Computed values

Calculations on B4C (Cm, no. 8) with DFT-HSE06 yield a calculated least direct gap of 4.13 eV. In experiments on B4C (icosahedral, R-3m), the band gap is 2.0 eV.

Calculations on the hexagonal Co (10-10)/orthorhombic MoO3 (100) interface with r2SCAN+rVV10 with HSE06 band edges (remark: this method failed a lab check: a barrier's change between two metals on one substrate) yield an electron barrier of 0.245 eV and a hole barrier of 2.96 eV.

Calculations on P63mc CdBr2(0001) [4H polytype] on I222 Ag2BaSnS4(100), fit 2 with r2SCAN+rVV10 yield a work of separation of 0.180 J/m², a shortest distance across of 3.52 Å and an interface dipole of -0.306 eV.

With r2SCAN+rVV10, we obtain for Pmmn Cu3Al(001) on Fm-3m ZrN(100) a work of separation of 2.09 J/m², a shortest distance across of 2.12 Å and a contact potential of 2.61 eV.

With r2SCAN+rVV10 with HSE06 band edges, we obtain for the fcc Pt (100)/orthorhombic PbCl2 (001) interface, coincidence cell 3 (remark: this method failed a lab check: a barrier's change between two metals on one substrate) an electron barrier of 1.59 eV and a hole barrier of 2.67 eV.

Calculations on fcc Au (111) grown on antifluorite K2Te (111) with r2SCAN+rVV10 (remark: this method failed a lab check: work of separation) yield a work of separation of 0.582 J/m².

Calculations on scheelite-type ZrGeO4 (001) grown on orthorhombic Ge2ON2 (010) with r2SCAN+rVV10 yield a work of separation of 1.54 J/m², a shortest distance across of 1.85 Å and an interface dipole of -0.783 eV.

Calculations on 2H-AgAlO2 (10-10) covered by rhombohedral MoS2 (0001) with r2SCAN+rVV10 with HSE06 band edges yield a valence offset (film less substrate) of 0.862 eV and a conduction offset (film less substrate) of -0.603 eV.

With r2SCAN+rVV10, we obtain for Im-3m Fe(110) on F-43m CuI(110) (remark: this method failed a lab check: work of separation) a work of separation of 1.48 J/m².

With HSE06 with spin–orbit coupling, we obtain for the InAs–Al0.625Ga0.375As0.375Sb0.625 heterointerface grown on InP(001) an electron barrier from the first layer into the second of 1.18 eV, a hole barrier from the first layer into the second of -0.116 eV, a calculated first layer's gap of 0.319 eV and a calculated second layer's gap of 1.38 eV.

Calculations on the interface between ZrGe2 and In2AsP (001) with DFT-r2SCAN yield an interface energy of -0.182 J/m².

Calculations on tetragonal CrO2 (101) grown on fcc Cu (111) with r2SCAN+rVV10 yield a work of separation of 1.94 J/m², a shortest distance across of 1.95 Å and a contact potential of 0.971 eV.

With r2SCAN+rVV10, we obtain for L-Mg2NF (001) grown on tetragonal AlGaAs2 (100) [zincblende (110)] a work of separation of 0.634 J/m², a shortest distance across of 1.88 Å and an interface dipole of -1.35 eV.

Calculations on a Zr (0001)/YOF (0001) stack with r2SCAN+rVV10 yield a spacing of 1.23 Å.

Calculations on hexagonal Co (10-11) grown on hexagonal NbN (10-11), coincidence cell 2 with r2SCAN+rVV10 yield a work of separation of 4.05 J/m², a shortest distance across of 2.08 Å and a contact potential of 1.15 eV.

Calculations on the cubic LaS (100)/tetragonal MgSiAs2 (001) interface with r2SCAN+rVV10 with HSE06 band edges (remark: this method failed a lab check: a barrier's change between two metals on one substrate) yield an electron barrier of 1.18 eV and a hole barrier of 0.576 eV.